DFT results

Compound; Symmetry; Case; Theory; Remark; Result; observed
C5 Hf1 Si4; I-4, no. 82; boron dopant on a carbon site (next to 4 Si), 1 in every 20 substituted; DFT (PBEsol); doubtful: the moment doesn't fit the electron count, so bands are partly filled on this k-mesh; "calculated widest band gap in the vicinity of the Fermi level 1.343 eV; calculated HOMO-LUMO gap 0.000 eV"; -
tetragonal zirconium oxide; -; phosphorus dopant on an oxygen site, 1 in every 16 substituted; r2SCAN meta-GGA; -; "calculated widest band gap in the vicinity of the Fermi level 1.544 eV; calculated HOMO-LUMO gap 0.786 eV"; undoped ZrO2 (tetragonal, P42/nmc): band gap = 5.8 eV
Ge1 In1 O7 Sc1 Si1; P1, no. 1; neutral oxygen vacancy (site 3 of 7), supercell of 33 atoms; DFT (PBEsol); -; "calculated widest band gap in the vicinity of the Fermi level 2.590 eV; calculated HOMO-LUMO gap 2.590 eV"; -
Mg2GeSiO6; R3; neutral O vacancy (site 1 of 2), 40-atom cell; HSE06@PBE; -; "calculated widest band gap in the vicinity of the Fermi level 4.036 eV; calculated HOMO-LUMO gap 4.036 eV"; -
GaAlN2 (gallium aluminum nitride); P3m1, no. 156; neutral hydrogen interstitial, supercell of 36 atoms; DFT-LDA; -; "calculated widest band gap in the vicinity of the Fermi level 2.482 eV; calculated HOMO-LUMO gap 0.000 eV"; -
In3GaSbP3; R3m; neutral Sb-on-Ga antisite, 32-atom cell; HSE06 hybrid DFT; -; "calculated widest band gap in the vicinity of the Fermi level 0.971 eV; calculated HOMO-LUMO gap 0.971 eV"; -
thortveitite-type indium germanate; -; gallium dopant on a germanium site, 1 in every 6 substituted; DFT (PBEsol); -; "calculated widest band gap in the vicinity of the Fermi level 1.856 eV; calculated HOMO-LUMO gap 0.000 eV"; undoped In2Ge2O7 (C2/m): band gap = 4.43 eV
marcasite FeS2; Pnnm; neutral H interstitial, 48-atom cell; DFT-LDA; -; "calculated widest band gap in the vicinity of the Fermi level 0.679 eV; calculated HOMO-LUMO gap 0.000 eV"; -
AgCl (silver(I) chloride); R-3m, no. 166; at a (111) biaxial strain of -3%; revTPSS; -; "calculated widest band gap in the vicinity of the Fermi level 0.849 eV; calculated HOMO-LUMO gap 0.849 eV"; unstrained AgCl (Fm-3m): band gap = 3.2 eV (indirect)
Ca1 O5 Si1 Sn1; C2/c, no. 15; germanium dopant on a silicon site, 1 in every 4 substituted; HSE06@PBE; -; "calculated widest band gap in the vicinity of the Fermi level 5.048 eV; calculated HOMO-LUMO gap 5.048 eV"; -
S7 Se1 Sn4; R3m, no. 160; neutral sulfur vacancy (site 3 of 3), supercell of 24 atoms; rSCAN; -; "calculated widest band gap in the vicinity of the Fermi level 0.288 eV; calculated HOMO-LUMO gap 0.288 eV"; -
Pb2HfTiO6 (lead hafnium titanium oxide); Pmm2, no. 25; neutral hafnium on the titanium site, supercell of 40 atoms; DFT (PBE); -; "calculated widest band gap in the vicinity of the Fermi level 2.416 eV; calculated HOMO-LUMO gap 2.416 eV"; -
Sc2MgO4 (scandium magnesium oxide); Fd-3m, no. 227; neutral magnesium vacancy, supercell of 28 atoms; HSE06 hybrid DFT; -; "calculated widest band gap in the vicinity of the Fermi level 3.861 eV; calculated HOMO-LUMO gap 1.452 eV; total spin magnetic moment of the cell 2 μB; largest local spin magnetic moment μ_spin 0.414 μB"; -
antifluorite Li2S; Fm-3m; -; HSE06@PBE; -; "calculated widest band gap in the vicinity of the Fermi level 4.315 eV; calculated HOMO-LUMO gap 4.315 eV"; -
C6 Si5 Sn1; P3m1, no. 156; -; GFN1-xTB (tight binding); -; "calculated widest band gap in the vicinity of the Fermi level 1.978 eV; calculated HOMO-LUMO gap 1.978 eV"; -
LiC (lithium carbide); Immm, no. 71; phosphorus dopant on a carbon site, 1 in every 16 substituted; HSE06 hybrid DFT; -; "calculated widest band gap in the vicinity of the Fermi level 2.680 eV; calculated HOMO-LUMO gap 0.446 eV; total spin magnetic moment of the cell 1 μB; largest local spin magnetic moment μ_spin 0.216 μB"; -